DFT results

At the DFT-r2SCAN level, NaLaSi4 in P-3m1 shows a net magnetization of 0.00 Bohr magnetons per atom. According to DFT-PBEsol, PbPtTe in P213 has a net magnetization of 0.00 Bohr magnetons per atom. At the DFT-r2SCAN level, TlBa<sub>2</sub>ReO<sub>6</sub> in C2/m shows a net magnetization of 0.00 Bohr magnetons per atom. According to DFT-r2SCAN, Ta<sub>3</sub>SiB<sub>4</sub> in P-6m2 has a net magnetization of 0.00 Bohr magnetons per atom. According to DFT-r2SCAN, BaPbBiSbO<sub>6</sub> in P2<sub>1</sub> has a net magnetization of 0.00 Bohr magnetons per atom. According to r2SCAN+rVV10, La<sub>29</sub>As<sub>24</sub>Te<sub>4</sub>Se<sub>3</sub> in C2/m has a net magnetization of 0.00 Bohr magnetons per atom. At the r2SCAN+D4 level, ScSe<sub>2</sub> in P-3m1 shows a net magnetization of 0.00 Bohr magnetons per atom. According to r2SCAN+U, Y<sub>7</sub>TiGeW<sub>7</sub>O<sub>32</sub> in P1 (remark: the magnetic order is undecided) has a net magnetization of 0.15 Bohr magnetons per atom. According to DFT-r2SCAN, CsPr<sub>3</sub>Ru<sub>6</sub>Ir<sub>2</sub>Si<sub>6</sub>Sb<sub>2</sub> in P-4m2 (remark: 4f moments left out) has a net magnetization of 0.00 Bohr magnetons per atom. At the r2SCAN+rVV10 level, FrTh<sub>2</sub>As<sub>3</sub> in P-6m2 shows a net magnetization of 0.00 Bohr magnetons per atom. At the r2SCAN+rVV10 level, NaAgSiS<sub>3</sub> in C222<sub>1</sub> shows a net magnetization of 0.00 Bohr magnetons per atom. According to DFT-r2SCAN, Pt<sub>2</sub>TiO<sub>6</sub> in P4<sub>2</sub>/mnm has a net magnetization of 0.00 Bohr magnetons per atom. At the DFT-PBEsol level, Ti4N5 in I4/m shows a net magnetization of 0.00 Bohr magnetons per atom. According to revTPSS, L21 Ni<sub>2</sub>HfGa has a net magnetization of 0.00 Bohr magnetons per atom. At the DFT-r2SCAN level, Y<sub>2</sub>Zr<sub>3</sub>N<sub>6</sub> in C2/m shows a net magnetization of 0.00 Bohr magnetons per atom. According to DFT-r2SCAN, SrLuCuS<sub>3</sub> in Cmcm has a net magnetization of 0.00 Bohr magnetons per atom.